Calculated properties

- the reaction Ru(PhEt)(chd)(g) + 28 H2O(g) → Ru(s) + 14 CO2(g) + 37 H2(g), PhEt: ethylbenzene, chd: 1,3-cyclohexadiene: rev-vdW-DF2 (remark: this method missed its lab check, putting depositions too far uphill) reaction energy (electronic) 12.92 eV, Gibbs free energy of reaction at 200 °C and 1 bar partial pressure of each gas -4.93 eV, Gibbs free energy of reaction at 300 °C and 1 bar partial pressure of each gas -7.28 eV, Gibbs free energy of reaction at 400 °C and 1 bar partial pressure of each gas -9.74 eV
- the reaction Mo(N(CH3)2)4(g) + 2 Si2H6(g) → Mo(s) + 4 SiH3N(CH3)2(g): RPBE//rev-vdW-DF2 (remark: this method missed its lab check, putting depositions too far uphill) reaction energy (electronic) -2.65 eV, Gibbs free energy of reaction at 200 °C and 1 bar partial pressure of each gas -3.35 eV, Gibbs free energy of reaction at 300 °C and 1 bar partial pressure of each gas -3.51 eV, Gibbs free energy of reaction at 400 °C and 1 bar partial pressure of each gas -3.66 eV
- the reaction IrH(PF3)4(g) + 1/4 CH3CH2I(g) → Ir(s) + 4 PF3(g) + 1/2 CH4(g) + 1/4 HI(g): RPBE//rev-vdW-DF2 (remark: this method missed its lab check, putting depositions too far uphill) reaction energy (electronic) 1.36 eV, Gibbs free energy of reaction at 200 °C and 1 bar partial pressure of each gas -1.50 eV, Gibbs free energy of reaction at 300 °C and 1 bar partial pressure of each gas -2.04 eV, Gibbs free energy of reaction at 400 °C and 1 bar partial pressure of each gas -2.57 eV
- Mo(CO)₆(g) + 2/3 Si₃H₈(g) → MoSi₂(s) + 6 CO(g) + 8/3 H₂(g): rev-vdW-DF2 (remark: this method missed its lab check, putting depositions too far uphill) reaction energy (electronic) 3.16 eV, Gibbs free energy of reaction at 200 °C and 1 bar partial pressure of each gas -1.52 eV, Gibbs free energy of reaction at 300 °C and 1 bar partial pressure of each gas -2.40 eV, Gibbs free energy of reaction at 400 °C and 1 bar partial pressure of each gas -3.28 eV